Calculated properties

1. FeCoNi2 (space group P4/mmm): r2SCAN ΔE<sub>f</sub> -0.10 eV per atom
2. Ca<sub>3</sub>ThS<sub>4</sub> (space group P6<sub>3</sub>/mmc, No. 194): r²SCAN+rVV10 ΔE<sub>f</sub> -2.34 eV per atom